Calculated properties

Na3O4F (space group I4/mmm, #139) / DFT (PBEsol) / second-order elastic constant C33 67.21 GPa / second-order elastic constant C44 8.89 GPa / isotropic Poisson ratio (VRH) 0.322 / polycrystalline longitudinal sound velocity 4.887 km/s / isotropic aggregate VS 2.506 km/s / θD from elastic constants 364.6 K
TaIrCo (space group P63/mmc) / HSE06 hybrid DFT / second-order elastic constant C33 575.3 GPa / second-order elastic constant C44 128.8 GPa / isotropic Poisson ratio (VRH) 0.292 / polycrystalline longitudinal sound velocity 5.410 km/s / isotropic aggregate VS 2.931 km/s / θD from elastic constants 407.6 K
Li3TaSSe3 (space group R3m, #160) / DFT (PBEsol) / second-order elastic constant C33 14.89 GPa / second-order elastic constant C44 10.11 GPa / isotropic Poisson ratio (VRH) 0.267 / polycrystalline longitudinal sound velocity 2.314 km/s / isotropic aggregate VS 1.304 km/s / θD from elastic constants 140.2 K
titanium aluminum nitride (Ti6Al2N) (space group P-3m1, #164) / DFT (PBEsol) / second-order elastic constant C33 277.4 GPa / second-order elastic constant C44 50.07 GPa / isotropic Poisson ratio (VRH) 0.389 / polycrystalline longitudinal sound velocity 6.334 km/s / isotropic aggregate VS 2.696 km/s / θD from elastic constants 369.8 K
CaAl2B2O7 (space group R32, #155) / DFT (PBEsol) / second-order elastic constant C33 168.2 GPa / second-order elastic constant C44 15.44 GPa / isotropic Poisson ratio (VRH) 0.350 / polycrystalline longitudinal sound velocity 7.882 km/s / isotropic aggregate VS 3.787 km/s / θD from elastic constants 537.2 K
intermetallic Zr2In (space group P6_3/mmc, #194) / DFT (PBEsol) / second-order elastic constant C33 210.8 GPa / second-order elastic constant C44 47.24 GPa / isotropic Poisson ratio (VRH) 0.297 / polycrystalline longitudinal sound velocity 4.811 km/s / isotropic aggregate VS 2.585 km/s / θD from elastic constants 308.4 K
scandium niobium aluminum carbide (Sc2NbAlC) (space group P4/mmm, #123) / DFT (PBEsol) / second-order elastic constant C33 343.7 GPa / second-order elastic constant C44 83.67 GPa / Drude ħω_p (rms average over x, y and z) 3.807 eV / free-carrier plasma energy in the ab plane 3.559 eV / c-axis Drude plasma frequency 4.260 eV / orientation-averaged ρλ product 14.50 10⁻¹⁶ Ω m²
yttrium ruthenium aluminum silicide (YRu2AlSi) (space group I4mm, #107) / DFT (PBEsol) / second-order elastic constant C33 193.2 GPa / second-order elastic constant C44 25.73 GPa / Drude ħω_p (rms average over x, y and z) 2.184 eV / free-carrier plasma energy in the ab plane 2.512 eV / c-axis Drude plasma frequency 1.301 eV / orientation-averaged ρλ product 40.67 10⁻¹⁶ Ω m²